First-principles data

LAK on r2SCAN geometries gives an O atom (bonded to 1 In, 1 Ga and 2 Zn; 2.53 Å from the defect) at interstitial H (charge -1; as H on metal; nearest metals In at 1.8 Å, In at 2.0 Å, Ga at 2.7 Å, Zn at 2.7 Å and Zn at 3.0 Å) in amorphous InGaZnO4 (remark: such values missed their lab check; a learned potential made the glass; usually not the lowest form at this charge; includes a lasting rearrangement of the glass) a ¹⁷O C_Q of -2.23 MHz.